Al3B2P4As [Cm], (010) surface, 5.3 Å film by r²SCAN+D3(BJ) => calculated E_gap 0.19 eV
PtNiTa₄ [I422] by DFT-HSE06 => calculated E_gap 0.00 eV
Sn₂InAg₃(0 1 0) slab [Cmcm], 8.5 Å film by HSEsol => calculated E_gap 0.00 eV
ZnBeTe₂ [P3m1] by HSE12s => calculated E_gap 2.54 eV
ordered In₀.₅Ga₀.₅As, (110)-oriented film, about 8 Å thick, with P for the outermost As by HISS+SOC => calculated E_gap 1.97 eV
InCu₂Mg(1 1 0) slab [Fm3̄m], 8.9 Å film by DFT-PBEsol => calculated E_gap 0.00 eV
ordered Ba₀.₅Sr₀.₅Te [R3̄m] by DFT-r2SCAN => calculated E_gap 2.03 eV
Ru₆Mo, (001)-oriented film, about 12 Å thick ({210} on the underlying cubic axes) by DFT-PBEsol => calculated E_gap 0.00 eV